Task: estimate the rVV10 result for the (100) facet of GaInS2 [P21/m] (12.7 Å film).
Answer: CBM depth below vacuum 4.2 eV

Task: estimate the DFT (PBEsol) result for a (10-10) film of Rb2LiCrI6 (about 14 Å thick (on the ordered crystal's own axes), with Cl for the outermost I).
Answer: CBM depth below vacuum 3.9 eV